Ga1 Nb2 Rh1(110) surface [Pmmm], d_slab = 9.3 Å
functional: PBEsol
work function: 4.73 eV

ZrTi2N3 [Immm], (001) surface, 9.2 Å film
functional: LDA
remark: doubtful: it includes the strain energy of another functional's geometry
surface energy: 3.21 J/m2

La2 N1 P1 [R-3m], Pr atom occupying a La lattice site (PrLa), 1 in every 14 substituted
functional: PBE
density of states within about 0.4 eV of the Fermi level: 0.276 states/eV per atom
spin polarisation near the Fermi level: 50.02 %
net spin moment of the cell: 1.474 μB
largest spin moment on one atom: 1.550 μB

Na2PtH6 [Fm-3m]
functional: PBE0@PBE
calculated band gap: 5.24 eV